{"compound": "beta-GaS", "space_group": "P63/mmc", "method": "HSE06", "computed E_g (direct) [eV]": 2.77, "expt.": "smallest direct gap = 3.05 eV (hexagonal)"}